Simulation summary

According to r2SCAN meta-GGA, the recoil ejection of OH from the surface of hydroxylated α-Al2O3(1-102), with 4.1 terminal OH and 4.1 bridging OH per nm² (kick along the outward normal to the group OH as a whole, which has 1 O-Al bond to the surface and whose O lies 0.75 Å below the highest atom, 1.22 nm² cell at 0 K) (remark: on a coarse k-mesh that may miss the band edges) has a computed band-gap energy of the slab before the impulse is applied of 5.27 eV. According to rev-vdW-DF2//r2SCAN+rVV10, the reaction OH(surface) + 1/2 Cl2(g) → Cl(surface) + 1/2 O2(g) + 1/2 H2(g) on hydroxylated bixbyite Y2O3 (111) slab, 3.1 bridging OH per nm², 2.1 OH per nm² replaced by Cl (surface unit cell of 1.94 nm²) (remark: not checked against measurements) has a mean reaction energy between zero coverage and this coverage of 0.73 eV. At the optB88-vdW//rev-vdW-DF2 level, orthorhombic HfP2 (Pnma) (remark: not checked against measurements) shows a ΔG_f(200 °C) in the harmonic approximation, relative to solid Hf and black P of -0.922 eV/atom, a ΔG_f(300 °C) in the harmonic approximation, relative to solid Hf and black P of -0.918 eV/atom and a ΔG_f(400 °C) in the harmonic approximation, relative to solid Hf and black P of -0.913 eV/atom. According to r2SCAN meta-GGA, an O atom (bonded to 2 Ga and 1 Zn; 1.82 Å from the defect) at interstitial H (charge -1; as a hydroxyl; nearest metals Ga at 2.4 Å, Zn at 2.5 Å, Zn at 2.6 Å, Ga at 2.8 Å and Ga at 3.0 Å) in amorphous In-Ga-Zn oxide (In:Ga:Zn = 1:1:4) (remark: such values missed their lab check; a learned potential made the glass; it may ionize in a larger cell; metals trap two of the electrons, and in HSE06 such forms are almost never as stable as charge +1) has a ¹⁷O quadrupolar coupling constant C_Q of 4.59 MHz and a quadrupole asymmetry parameter η of 0.46. According to r2SCAN with HSE06 band edges, interstitial Fe in sinoite (Si2ON2) (remark: a lower state may be missing; less sure for a partly filled d or f shell; the host's gap may be too narrow) has a (1-/1+) level relative to the valence band maximum of 4.57 eV, a (1-/1+) level's depth below the conduction band minimum of 2.04 eV, a (2-/1-) level relative to the valence band maximum of 5.49 eV and a (2-/1-) level's depth below the conduction band minimum of 1.13 eV. At the rev-vdW-DF2 level, the reaction CHNH2* → CHNH* + H* on Si-terminated IrSi(011) (axes b < a < c) (remark: this method missed its lab check) shows a reaction barrier measured from the adsorbed reactant of 0.81 eV. According to PBEsol at r2SCAN's lattice, a complex of a P-on-Si substitution and a Mg-on-Si substitution in alpha-quartz SiO2 (charge -1, C1 symmetry, local vibrational mode: the 2nd highest of 2, mainly a stretch of O-P, in a phonon gap) (remark: its lab check passed, but had no case like this) has a vibrational frequency in the harmonic approximation of 996 cm-1. At the HSE06 on r2SCAN geometries level, an In atom (with a share of the trapped electrons; neighbours O at 2.12, 2.27 and 2.35 Å; nearest metal Zn at 3.06 Å; 4.08 Å from the defect) at interstitial H (charge -1; as a hydroxyl; nearest metals Ga at 2.4 Å, Zn at 2.8 Å, In at 2.9 Å, Ga at 3.0 Å and Ga at 3.2 Å) in low-density amorphous InGaZnO4 (5.24 g/cm³) (remark: such values missed their lab check, which had only other elements; a learned potential made the glass; it may ionize in a larger cell; metals trap two of the electrons, and in HSE06 such forms are almost never as stable as charge +1; includes a lasting rearrangement of the glass) shows a nuclear quadrupole interaction constant C_Q(¹¹⁵In) of -336 MHz and a quadrupole asymmetry parameter η of 0.60.